Relaxed structures from a DFT study of Cu on In's site at the perfect screw dislocation in InP (F-43m)

They can include metastable forms and reference structures, such as a clean host or a free molecule. Learned potentials proposed many of the starting structures, and made any amorphous part.

The defect in the dipole's cell (CuIn287P288), relaxed in r2SCAN:
576
Lattice="22.1075 -20.4519 2.0873 21.4886 20.4519 -2.0897 0 0 16.707" pbc="T T T"
In 31.325 10.63 -1.019
P 14.399 9.725 -0.799
P 28.897 9.843 -0.794
In 14.391 7.168 -0.706
P 26.491 6.429 -0.605
P 21.649 9.806 -0.571
In 16.804 10.598 -0.638
In 24.059 10.677 -0.612
P 16.804 13.157 -0.607
In 26.462 14.109 -0.635
P 19.25 6.379 -0.545
In 21.658 7.249 -0.524
P 24.051 13.236 -0.538
In 19.212 14.023 -0.51
In 19.281 3.825 -0.385
P 19.193 16.574 -0.342
In 21.589 17.463 -0.32
In 42.378 0.418 0.03
P 21.499 20.008 -0.018
In 6.021 0.498 0.111
In 31.362 0.552 0.191
P 26.768 -3.794 0.404
In 14.7 -3.078 0.414
P 5.917 3.038 0.419
In 29.181 -2.906 0.505
In 37.326 3.65 0.478
P 12.349 -4.052 0.741
P 34.958 2.583 0.671
In 8.326 3.853 0.681
In 12.286 -6.572 0.823
P 8.33 6.421 0.783
P 31.641 -7.196 0.853
In 32.562 7.203 0.918
P 10.751 9.788 1.014
P 32.554 9.77 1.031
In 10.747 7.221 1.128
P 9.84 -7.26 1.187
In 34.037 -6.337 1.222
In 13.174 10.603 1.243
P 34.008 -3.738 1.319
In 30.123 3.955 1.323
P 30.117 6.489 1.251
In 27.694 10.699 1.326
P 13.23 2.89 1.379
P 15.615 6.34 1.418
P 27.696 13.263 1.417
In 15.567 14.055 1.44
P 11.149 -0.616 1.524
In 18.024 7.207 1.528
In 25.282 7.281 1.489
P 18.018 9.767 1.464
P 25.279 9.84 1.464
In 20.428 10.634 1.52
P 4.943 -3.784 1.648
In 7.342 -2.878 1.569
In 36.426 -2.915 1.559
P 27.74 3.017 1.625
In 15.627 3.78 1.582
P 22.874 6.407 1.571
P 20.418 13.19 1.578
In 22.824 14.064 1.571
P 20.494 2.967 1.735
In 22.895 3.85 1.725
P 36.247 -0.323 1.778
P 22.792 16.617 1.751
In 13.459 0.381 2.004
In 27.738 0.454 1.959
P 18.203 -0.468 2.111
P 25.358 -0.416 2.052
In 20.596 0.422 2.057
In 38.705 0.389 2.103
In 2.386 0.457 2.089
P 7.234 -0.356 2.178
P 20.803 -17.488 2.413
In 23.203 -16.599 2.418
P 23.107 -3.839 2.387
In 18.285 -3.018 2.385
In 25.511 -2.952 2.44
P 15.886 -3.899 2.528
P 38.653 2.928 2.519
In 4.717 3.878 2.526
P 23.179 -14.044 2.569
In 18.299 -13.301 2.614
In 25.587 -13.174 2.647
In 20.724 -9.84 2.616
P 20.725 -7.278 2.559
In 23.133 -6.394 2.565
P 15.887 -14.208 2.723
P 18.315 -10.731 2.672
P 25.59 -10.613 2.672
P 28.009 -7.175 2.719
In 15.894 -6.456 2.668
P 30.472 -3.749 2.704
In 11.038 -3.024 2.701
In 27.998 -9.734 2.813
P 9.552 3.125 2.841
In 33.793 3.729 2.797
In 13.486 -9.87 2.889
P 13.491 -7.313 2.925
In 30.43 -6.321 2.902
P 33.781 6.309 2.953
In 9.482 0.588 3.093
In 31.297 0.587 3.137
In 31.334 10.658 3.156
P 35.283 -7.288 3.288
In 8.629 -6.337 3.32
P 11.983 6.352 3.268
P 31.351 3.121 3.384
In 11.988 3.778 3.392
In 28.907 7.289 3.382
P 14.379 9.772 3.378
P 28.909 9.849 3.392
P 8.664 -3.761 3.52
In 32.848 -3.003 3.511
In 14.393 7.206 3.472
In 16.79 10.631 3.526
P 16.776 13.198 3.547
In 26.459 14.098 3.536
P 37.659 -3.822 3.645
P 19.241 6.361 3.632
P 26.497 6.436 3.57
P 21.646 9.796 3.607
In 24.055 10.668 3.566
P 24.049 13.226 3.638
P 16.852 2.919 3.718
In 26.518 3.88 3.698
In 21.65 7.238 3.651
In 19.194 14.041 3.665
In 40.078 -3.007 3.833
In 3.703 -2.949 3.784
P 24.118 3.003 3.826
In 19.261 3.802 3.795
P 19.162 16.596 3.834
In 21.565 17.476 3.861
P 29.048 -0.356 4.049
P 40.007 -0.462 4.126
In 16.897 0.381 4.135
In 35.291 0.414 4.124
In 24.198 0.457 4.131
P 3.533 -0.415 4.171
P 21.817 -0.442 4.155
In 42.396 0.427 4.17
P 21.459 20.022 4.176
P 14.458 -0.49 4.25
In 5.905 0.456 4.255
P 24.424 -17.449 4.486
In 19.569 -16.646 4.522
P 19.502 -3.877 4.481
In 21.901 -2.989 4.457
In 19.521 -6.432 4.644
P 26.747 -3.782 4.578
In 14.636 -3.036 4.589
P 5.942 3.019 4.599
P 19.55 -14.091 4.685
P 26.801 -14.018 4.74
In 21.957 -13.211 4.662
P 21.954 -10.652 4.707
In 24.365 -9.777 4.746
P 17.118 -7.311 4.739
P 24.361 -7.218 4.674
In 29.148 -2.876 4.656
P 32.988 -0.602 4.676
In 37.425 3.779 4.655
In 14.703 -13.304 4.839
In 17.116 -9.87 4.773
In 26.772 -6.34 4.773
P 35.027 2.896 4.845
In 29.209 -13.167 4.926
P 14.713 -10.745 4.931
P 29.209 -10.611 4.918
P 12.196 -3.783 4.89
In 8.325 3.965 4.903
P 31.636 -7.245 5.035
In 12.233 -6.378 4.991
P 8.315 6.498 4.975
In 32.547 7.197 5.087
In 31.629 -9.803 5.15
P 10.75 9.794 5.197
P 32.549 9.766 5.199
In 10.753 7.231 5.305
P 9.835 -7.224 5.367
In 34.082 -6.556 5.396
P 30.126 6.414 5.438
P 34.149 -4.039 5.472
In 30.124 3.847 5.539
In 13.17 10.6 5.463
In 27.683 10.7 5.499
P 13.211 2.828 5.59
P 15.606 6.319 5.586
P 18.01 9.771 5.624
P 25.275 9.831 5.641
P 27.679 13.255 5.597
In 7.364 -2.925 5.721
P 22.871 6.405 5.746
In 18.014 7.206 5.697
In 25.278 7.272 5.666
In 20.423 10.636 5.691
P 20.416 13.196 5.744
In 15.576 14.005 5.654
In 22.826 14.071 5.742
P 4.95 -3.8 5.82
In 36.496 -3.053 5.79
P 27.715 3.037 5.804
In 15.612 3.752 5.767
P 20.497 2.966 5.906
In 22.898 3.851 5.896
P 22.797 16.628 5.918
In 9.454 0.55 6.048
P 36.569 -0.511 6.127
In 27.825 0.499 6.11
P 18.199 -0.481 6.205
P 25.424 -0.395 6.236
In 20.583 0.418 6.193
P 7.114 -0.418 6.31
In 38.902 0.407 6.279
In 2.365 0.457 6.305
In 13.355 0.344 6.436
In 18.271 -3.026 6.542
P 20.805 -17.483 6.581
In 23.205 -16.602 6.588
P 23.12 -3.825 6.576
In 25.523 -2.933 6.628
P 23.182 -14.047 6.741
P 20.736 -7.258 6.744
In 23.144 -6.381 6.748
P 15.875 -3.913 6.658
P 38.688 2.932 6.686
In 4.712 3.877 6.678
In 18.335 -13.247 6.793
In 25.589 -13.174 6.824
P 25.583 -10.617 6.847
In 20.741 -9.816 6.798
In 15.892 -6.469 6.826
P 30.415 -3.792 6.844
P 15.928 -14.115 6.911
P 18.333 -10.689 6.857
P 27.99 -7.201 6.889
P 32.966 -0.605 6.941
In 13.481 -9.875 7.024
In 27.996 -9.76 6.984
P 13.479 -7.315 7.02
P 9.538 2.987 6.973
In 33.744 3.781 7.028
In 30.405 -6.35 7.065
In 11.044 -3.132 7.132
P 33.769 6.347 7.139
In 31.325 10.635 7.333
In 32.845 -3.12 7.434
P 11.967 6.341 7.442
In 8.609 -6.358 7.511
In 11.938 3.774 7.545
In 28.896 7.295 7.53
P 35.274 -7.296 7.552
P 11.15 -0.615 7.614
P 31.344 2.996 7.604
In 14.39 7.166 7.647
P 14.397 9.722 7.554
P 28.898 9.846 7.558
P 8.615 -3.798 7.733
P 26.493 6.43 7.748
In 16.801 10.599 7.711
In 24.059 10.677 7.74
P 16.797 13.157 7.742
In 26.462 14.107 7.717
P 19.249 6.381 7.804
In 21.658 7.249 7.828
P 21.648 9.807 7.78
P 24.05 13.236 7.813
In 19.202 14.027 7.844
P 37.663 -3.891 7.903
P 16.885 2.934 7.898
In 26.51 3.874 7.901
In 40.061 -3.018 8.035
In 3.713 -2.936 7.953
P 24.106 3.003 8.004
In 19.281 3.826 7.967
P 19.176 16.581 8.013
In 21.574 17.466 8.037
In 35.166 0.352 8.12
P 21.775 -0.434 8.324
P 28.927 -0.412 8.27
In 17.104 0.405 8.306
In 24.17 0.455 8.28
P 14.772 -0.535 8.401
P 39.984 -0.477 8.388
P 3.604 -0.398 8.357
In 42.367 0.421 8.391
P 21.457 20.009 8.362
In 6.009 0.495 8.472
In 31.269 0.557 8.512
In 21.883 -2.98 8.63
P 24.416 -17.446 8.666
In 19.593 -16.629 8.701
P 19.481 -3.864 8.655
In 21.97 -13.206 8.838
In 19.51 -6.42 8.822
P 26.756 -3.797 8.76
In 14.702 -3.077 8.767
P 5.911 3.035 8.777
In 37.413 3.75 8.81
P 19.565 -14.079 8.86
P 26.804 -14.017 8.919
P 21.962 -10.65 8.884
In 24.37 -9.779 8.926
P 17.102 -7.291 8.921
P 24.363 -7.222 8.853
In 26.773 -6.351 8.95
In 29.17 -2.918 8.859
In 14.697 -13.261 9.023
In 17.107 -9.851 8.954
P 35.014 2.827 8.981
In 8.321 3.849 9.036
In 29.206 -13.144 9.136
P 14.691 -10.697 9.111
P 29.213 -10.589 9.107
P 12.351 -4.051 9.093
P 8.325 6.416 9.139
P 31.631 -7.214 9.209
In 12.289 -6.57 9.176
In 31.639 -9.782 9.333
In 32.557 7.225 9.28
P 10.746 9.779 9.371
P 32.555 9.787 9.388
P 9.842 -7.256 9.539
In 10.743 7.213 9.485
In 34.027 -6.365 9.582
P 30.116 6.499 9.606
In 13.17 10.589 9.6
P 33.99 -3.772 9.678
P 13.23 2.889 9.733
In 30.124 3.967 9.672
In 27.696 10.698 9.68
P 15.615 6.338 9.772
In 25.284 7.281 9.842
P 18.017 9.765 9.814
P 25.28 9.84 9.817
P 27.698 13.262 9.77
In 15.573 14.006 9.819
In 7.343 -2.881 9.922
P 11.151 -0.617 9.877
In 15.627 3.779 9.935
P 22.875 6.407 9.923
In 18.024 7.206 9.878
In 20.427 10.633 9.871
P 20.417 13.19 9.927
In 22.824 14.063 9.921
P 4.943 -3.785 10
In 36.427 -3.02 9.978
P 27.742 3.022 9.979
P 20.494 2.969 10.087
In 22.896 3.85 10.08
P 22.791 16.616 10.1
P 36.242 -0.482 10.338
In 27.711 0.46 10.322
P 25.339 -0.414 10.412
In 13.46 0.379 10.358
In 20.597 0.424 10.413
P 18.204 -0.466 10.465
P 7.235 -0.359 10.531
In 38.675 0.383 10.457
In 2.355 0.454 10.456
P 23.106 -3.834 10.743
In 18.286 -3.016 10.74
P 20.806 -17.484 10.766
In 23.206 -16.597 10.772
In 25.509 -2.949 10.798
P 23.181 -14.043 10.923
P 20.73 -7.265 10.914
In 23.137 -6.387 10.922
P 15.887 -3.895 10.882
P 38.646 2.922 10.866
In 4.71 3.875 10.883
In 18.33 -13.261 10.965
In 25.588 -13.173 11.001
P 18.329 -10.7 11.026
P 25.589 -10.613 11.026
In 20.737 -9.824 10.971
In 15.897 -6.451 11.023
P 15.92 -14.138 11.071
P 28.004 -7.176 11.073
P 30.466 -3.751 11.057
In 11.04 -3.025 11.054
In 13.49 -9.862 11.246
In 27.997 -9.735 11.166
P 9.551 3.124 11.195
In 33.79 3.76 11.182
P 13.493 -7.306 11.28
In 30.426 -6.325 11.255
P 33.788 6.329 11.31
In 9.484 0.587 11.444
In 31.288 0.597 11.468
In 31.338 10.652 11.521
P 35.279 -7.307 11.649
P 11.982 6.348 11.624
In 8.632 -6.341 11.676
P 31.351 3.127 11.732
In 11.987 3.775 11.746
In 28.908 7.292 11.741
P 14.381 9.765 11.735
P 28.91 9.85 11.749
In 14.392 7.2 11.827
P 8.666 -3.765 11.873
In 32.843 -3.019 11.875
P 26.498 6.439 11.926
In 16.796 10.61 11.888
In 24.055 10.668 11.918
P 16.789 13.169 11.918
In 26.461 14.097 11.888
P 37.667 -3.889 12.044
P 19.241 6.361 11.985
In 21.65 7.238 12.004
P 21.646 9.796 11.957
P 24.051 13.225 11.988
In 19.199 14.034 12.019
In 3.703 -2.951 12.135
P 16.852 2.919 12.072
In 19.261 3.802 12.149
In 26.52 3.882 12.054
In 40.064 -3.016 12.198
P 24.119 3.006 12.181
P 19.169 16.588 12.187
In 21.57 17.47 12.214
P 29.042 -0.347 12.396
P 39.911 -0.475 12.526
P 3.531 -0.417 12.522
P 21.816 -0.439 12.513
In 16.897 0.381 12.49
In 24.195 0.46 12.495
P 21.457 20.016 12.523
P 14.458 -0.49 12.605
In 35.252 0.366 12.626
In 42.325 0.413 12.555
In 5.904 0.455 12.606
P 24.414 -17.451 12.846
P 19.502 -3.873 12.837
In 21.901 -2.986 12.813
In 19.565 -16.651 12.876
P 26.753 -3.776 12.934
In 14.635 -3.036 12.944
P 19.551 -14.093 13.038
In 21.958 -13.212 13.018
P 24.366 -7.215 13.029
In 19.523 -6.428 13.001
In 29.153 -2.863 13.012
P 5.94 3.018 12.953
In 37.424 3.763 13.014
P 26.797 -14.021 13.097
P 21.957 -10.652 13.062
In 17.121 -9.862 13.13
In 24.367 -9.775 13.102
P 17.119 -7.306 13.096
In 26.776 -6.334 13.129
P 32.927 -0.612 13.067
In 14.715 -13.291 13.198
P 12.195 -3.784 13.245
P 35.026 2.876 13.199
In 29.205 -13.168 13.281
P 14.717 -10.736 13.289
P 29.205 -10.612 13.272
In 12.234 -6.379 13.348
In 8.324 3.964 13.257
P 8.314 6.498 13.328
P 31.632 -7.246 13.387
In 31.625 -9.805 13.506
In 32.561 7.171 13.464
P 32.554 9.746 13.564
P 10.751 9.796 13.55
P 9.837 -7.228 13.726
In 10.753 7.232 13.659
In 34.078 -6.565 13.752
P 34.14 -4.051 13.833
P 30.13 6.412 13.795
In 13.172 10.6 13.818
P 13.212 2.827 13.944
In 30.125 3.846 13.895
P 15.607 6.317 13.942
In 27.682 10.7 13.855
In 25.277 7.273 14.02
P 18.015 9.761 13.986
P 25.273 9.832 13.995
In 20.427 10.632 14.045
P 27.678 13.255 13.952
In 15.582 13.994 14.013
In 7.367 -2.926 14.072
In 15.613 3.75 14.121
P 22.869 6.406 14.1
In 18.016 7.199 14.054
P 20.423 13.191 14.097
In 22.832 14.068 14.094
P 4.953 -3.801 14.17
In 36.485 -3.069 14.16
P 27.716 3.036 14.159
P 20.496 2.967 14.26
In 22.898 3.852 14.25
P 22.807 16.625 14.267
In 9.46 0.55 14.398
In 27.844 0.498 14.476
P 18.197 -0.481 14.561
P 25.436 -0.392 14.594
In 20.581 0.418 14.55
P 36.384 -0.571 14.729
P 7.12 -0.418 14.657
In 38.764 0.346 14.714
In 2.364 0.456 14.652
In 13.354 0.343 14.791
P 20.782 -17.492 14.944
In 23.187 -16.61 14.947
P 23.123 -3.824 14.93
In 18.269 -3.026 14.898
P 15.873 -3.915 15.014
In 25.526 -2.93 14.983
In 4.711 3.879 15.03
P 23.177 -14.052 15.099
In 18.332 -13.256 15.147
P 20.737 -7.261 15.099
In 23.145 -6.381 15.102
P 38.645 2.89 15.059
In 25.585 -13.172 15.18
P 18.332 -10.697 15.212
P 25.588 -10.612 15.202
In 20.74 -9.82 15.152
P 28.01 -7.181 15.243
In 15.89 -6.471 15.182
P 30.456 -3.742 15.197
P 15.926 -14.13 15.266
In 28.002 -9.745 15.339
P 33.16 -0.496 15.295
P 9.541 2.987 15.324
In 13.481 -9.881 15.384
P 13.478 -7.321 15.378
In 30.429 -6.313 15.417
In 33.76 3.668 15.422
In 11.043 -3.132 15.487
P 33.779 6.268 15.509
In 32.897 -3.027 15.787
P 11.969 6.343 15.795
P 35.277 -7.295 15.906
In 8.608 -6.358 15.867
In 11.939 3.776 15.898
In 28.896 7.291 15.887
P 11.149 -0.615 15.968
P 31.334 2.979 15.959
P 8.614 -3.799 16.087
P 37.678 -3.904 16.259
In 3.721 -2.936 16.303
P 16.885 2.934 16.253
In 26.51 3.872 16.255
In 40.074 -3.029 16.391
P 24.106 3.002 16.357
Cu 35.214 0.353 16.499
P 28.991 -0.4 16.62
In 24.175 0.454 16.635
P 40.004 -0.489 16.746
P 3.619 -0.397 16.695
P 21.778 -0.435 16.678
In 17.102 0.405 16.661
P 14.77 -0.536 16.755
P 24.413 -17.447 17.018
P 19.479 -3.869 17.008
In 21.881 -2.982 16.983
In 19.555 -16.66 17.066
P 19.547 -14.103 17.217
In 21.954 -13.22 17.194
P 21.956 -10.661 17.238
P 24.367 -7.224 17.206
In 19.507 -6.427 17.176
P 26.805 -14.014 17.272
In 17.102 -9.865 17.309
In 24.366 -9.782 17.28
P 17.099 -7.303 17.275
In 26.778 -6.349 17.302
In 14.687 -13.292 17.384
In 29.208 -13.138 17.489
P 14.688 -10.722 17.468
P 29.218 -10.582 17.46
In 31.644 -9.769 17.683
